First-principles data

| Crystal | Symmetry | Method | Maximum spin magnetic moment on a single atom [Bohr magnetons] |
|---|---|---|---|
| HfVSe4 | P21/c | HSE06 | 1.656 |